Simulation summary

ZnHgS2 (space group Pmn21) by DFT (PBEsol) => directional harmonic mean hole mass ⟨1/m_h*⟩⁻¹ 0.187 mₑ
ordered Cs0.5K0.5SnP (space group #156), 1 + 1 superlattice by DFT (PBEsol) => directional harmonic mean hole mass ⟨1/m_h*⟩⁻¹ 0.349 mₑ
LaScAg2O4 (space group #13), 2 + 2 superlattice by DFT (PBEsol) (remark: doubtful) => directional harmonic mean hole mass ⟨1/m_h*⟩⁻¹ 1.528 mₑ
MgCdTe2 (space group P-4m2) by DFT (PBEsol) => directional harmonic mean hole mass ⟨1/m_h*⟩⁻¹ 0.277 mₑ
ordered ZnTe0.5Se0.5 (space group #156) by DFT (r2SCAN) => directional harmonic mean hole mass ⟨1/m_h*⟩⁻¹ 0.277 mₑ
YGaSc4N6 (space group P2/m), 1 + 1 superlattice by DFT (PBE) => directional harmonic mean hole mass ⟨1/m_h*⟩⁻¹ 0.358 mₑ
LiSbS3 (space group #161) by DFT (PBEsol) => directional harmonic mean hole mass ⟨1/m_h*⟩⁻¹ 0.775 mₑ
ordered Cd0.75Zn0.25Te0.25S0.25Se0.5 (space group #6), 3 + 3 superlattice by DFT (PBEsol) (remark: doubtful: the cells may differ in a second way, such as a distortion that only some of them made, so their differences needn't come from the stated change) => directional harmonic mean hole mass ⟨1/m_h*⟩⁻¹ 0.222 mₑ
TiPtSi (space group #216) by DFT (PBE) => directional harmonic mean hole mass ⟨1/m_h*⟩⁻¹ 0.754 mₑ
TiSnSe4 (space group #82), 1 + 1 superlattice by DFT (PBE) => directional harmonic mean hole mass ⟨1/m_h*⟩⁻¹ 0.547 mₑ
LaYH2O4 (space group #6), 1 + 1 superlattice by DFT (PBE) => directional harmonic mean hole mass ⟨1/m_h*⟩⁻¹ 2.175 mₑ
ordered Cd0.25Hg0.25Zn0.5S0.5Se0.5 (space group #156), 1 + 1 superlattice by SCAN => directional harmonic mean hole mass ⟨1/m_h*⟩⁻¹ 0.280 mₑ
HCdOCl (space group P63mc) by DFT (PBEsol) (remark: doubtful) => directional harmonic mean hole mass ⟨1/m_h*⟩⁻¹ 1.563 mₑ
calcite-type aluminum orthoborate (space group #167) by DFT (PBE) => directional harmonic mean hole mass ⟨1/m_h*⟩⁻¹ 1.284 mₑ
ordered Al0.5Ga0.5P0.5As0.5 (space group #160) by DFT-LDA => directional harmonic mean hole mass ⟨1/m_h*⟩⁻¹ 0.201 mₑ
ordered In0.5Al0.5As0.75Sb0.25 (space group #5) by DFT (PBE) => directional harmonic mean hole mass ⟨1/m_h*⟩⁻¹ 0.115 mₑ